## rubidium copper vanadium sulfide RbCu2VS4 (Ama2, #40), dysprosium-for-copper substitution, on the 4b lattice site at 0.25, 0.4, 0.25
r2SCAN with HSE06 band edges results
remark: further charges may be stable
unpaired electrons outside 4f shells (charge 0): 2